DFT results

crystal & symmetry & system & functional & result \\
\hline
Bi3Se4 & No. 166 & two-dimensional structure, layer number N = 1 & PBE+D4 & density of states N(E) averaged over approximately EF ± 0.2 eV 0.334 states/eV per atom \\
BiSbSeTe2 & R3m & - & PET-MAD-S 1.6+D3(BJ) (machine-learned potential) & minimum optical phonon frequency ω_min at the Γ point (imaginary modes negative) 40.20 cm⁻¹ \\
CoCuSn2 & No. 164 & - & PET-OMat-S (machine-learned potential) & C44 51.63 GPa; Poisson's ratio from the Hill-averaged bulk and shear moduli 0.336; vL (polycrystal) 4.158 km s⁻¹; isotropic aggregate VS 2.065 km s⁻¹; Debye temperature (elastic) 262.8 K \\
SrAl4 & No. 139 & neutral point defect N(i), supercell size: 25 atoms & r²SCAN & density of states N(E) averaged over approximately EF ± 0.4 eV 0.231 states/eV per atom \\
CoIr2 (0001) & No. 164 & 19.1 Å thin film & RPBE & net spin moment 0.59 μB per atom \\
Mg2CdZnS4 (11-20) & No. 166 & 9.2 Å thin film & SevenNet-0 (machine-learned potential) & surface energy γ 0.63 J/m2 \\
TiSiO4 & Cmmm & (100) surface, 12.5 Å film & HSE06 & theoretical electronic band gap 2.77 eV \\
La2NiS4 (100) & No. 139 & 7.0 Å thin film & PW91 & E_vac − EF 4.85 eV \\